First-principles data

a-InGaZnO4 (cooling rate 270 K/ps), O atom (bonded to 3 In and 1 Zn; 3.03 Å from the defect) at interstitial H (charge -1; as H on metal; nearest metals Zn at 1.7 Å, In at 1.8 Å, Ga at 2.5 Å, Zn at 3.3 Å and Zn at 3.3 Å) / HSE06 on r²SCAN geometries (remark: such values missed their lab check; a learned potential made the glass; usually not the lowest form at this charge) / ¹⁷O quadrupole coupling constant (C_Q) 0.79 MHz